ZnCo2O4 (Fd-3m): calculated and measured properties

### Lattice constant a
| source | value | notes |
|---|---|---|
| r2SCAN+U | 8.068 Å | calculated |
| LDA | 7.95 Å | calculated |
| optB88-vdW | 8.13 Å | calculated |
| PBE+U | 8.152 Å | calculated |
| HSE06 | 8.052 Å | calculated |
| r2SCAN | 8.067 Å | calculated |
| PBE0 | 8.052 Å | calculated |
| PBE | 8.152 Å | calculated |
| revTPSS | 8.097 Å | calculated |
| vdW-DF3-opt2 | 8.09 Å | calculated |
| B3LYP | 8.137 Å | calculated |
| PBEsol | 8.039 Å | calculated |
| BEEF-vdW | 8.2 Å | calculated |
| MS2 | 8.068 Å | calculated |
| expt. | 8.047 Å | spinel |
| expt. | 8.124 Å | spinel |
| expt. | 8.108 Å | spinel |